1. beta-silicon nitride, Ag on the Si site: DD-RSH-CAM zero phonon line (hole capture at charge -3) 3.76 eV, relaxation energy (hole capture at charge -3) 0.75 eV, mean phonon energy (hole capture at charge -3) 93 meV, lower bound on the Huang Rhys factor (hole capture at charge -3) 8.1, classical barrier to nonradiative capture (hole capture at charge -3) 3.01 eV, emission peak if radiative (hole capture at charge -3) 3.01 eV
2. amorphous In-Ga-Zn oxide (In:Ga:Zn = 3:2:1), O atom (bonded to 2 In and 2 Ga; 3.37 Å from the defect) at an O vacancy holding one H (charge -1; as H on metal; the missing O was bonded to 2 In and 1 Zn; nearest metals In at 2.0 Å, Zn at 2.3 Å, In at 2.5 Å, Ga at 2.8 Å and Ga at 3.4 Å): DFT (r2SCAN) (remark: not checked against measurements; a learned potential made the glass; it may ionize in a larger cell; metals trap two of the electrons, and in HSE06 such forms are almost never as stable as charge +1; without the cell's charged background, about 0.2 eV higher per unit of positive charge; with the core hole its sign may differ) initial-state O 1s binding-energy shift (relative to its element's mean in the defect-free film) 0.30 eV, initial-state O 1s binding-energy shift (relative to the same atom without the defect) -0.04 eV
3. *CH3CCHCCH2 → *CH3CCHCCH + *H on the Ni/Si-terminated NiSi(111) facet: r2SCAN+rVV10//rev-vdW-DF2 (remark: the same calculation in rev-vdW-DF2 missed its lab check) activation barrier from the adsorbed reactant 1.03 eV
4. Cs interstitial in a-Al2O3, q = +1 e, averaged over the simulation cells: r2SCAN+rVV10 on r2SCAN geometries (remark: not checked against measurements; a learned potential made the glass; a lower path may be missing) barrier to migrate 10 Å from its lowest site 6.08 eV